First-principles data

r2SCAN ΔSCF on r2SCAN+rVV10 geometries run on bare TiN(100), Cl atom (bonded to Ti of the surface; one of 2 alike) of reacted SOCl2 (split into OS (on Ti) and 2 × Cl (on Ti)), coverage 0.86 per nm² (remark: its lab check passed, but had no case like this; other products may be lower) finished: core-level Cl 2p3/2 binding energy (from the Fermi level, calibrated to one measured line) = 197.82 eV
HSE06 ΔSCF on r2SCAN+rVV10 geometries run on fluorinated m-HfO2(-111) slab with 18.3 F atoms per nm² of surface, Cl atom (bonded to Ta; Cl-Ta 2.29 Å; one of 2 alike) of intact adsorbed TaCl5, coverage 0.76 per nm² (remark: its lab check passed, but had no case like this; the surface is metastable, as it has a lower form; partly dissociated, with a bond stretched by over 18%; a bond of the surface opens) finished: core-level Cl 2p3/2 binding energy (from the vacuum level of the adsorbate-free surface, calibrated to one measured line) = 205.94 eV
HSE06 ΔSCF on r2SCAN+rVV10 geometries run on α-cristobalite SiO2(101) with 4.9 single silanols per nm², Cl atom (in Cl2HOV; bonded to V; one of 2 alike) of the adsorbed product of the step O-VCl3* + H2O + H2O → O-VCl2(OH)* + HCl + H2O (earlier: VCl4 binds at O-H and loses Cl as HCl), coverage 0.61 per nm² (remark: its lab check passed, but had no case like this; the product may have lower forms) finished: core-level Cl 2p3/2 binding energy (from the vacuum level of the adsorbate-free surface, calibrated to one measured line) = 204.55 eV